r2SCAN predicts that a neutral zinc vacancy (V_Zn) in orthorhombic Rh8Zn5B4 (space group Cmmm) (Wyck. 4h, x/a = 0.15, y/b = 0, z/c = 0.5, Zn-rich chemical potentials) has an energy of formation with atoms fixed at their unrelaxed positions of 1.71 eV and a net moment change of 0.0 Bohr magnetons.